Computed values

- α-cristobalite SiO2(101) with 4.9 single silanols per nm², band of the Si-O stretch of OH bonded to Si (mixed with the symmetric N-C stretch of CH3 bonded to N; one mode per cell) at the reacting site after the step O-H* + HfCp(NMe2)3 → O-Hf(NMe2)3* + CpH, 1.6 nm² cell: r2SCAN+rVV10 (remark: the product may have lower forms) average length of the stretching bonds 1.607 Å, k∥ (Cartesian, interatomic, along the bond) 28.7 eV/Å², weight of the assigned motion in the band 57 %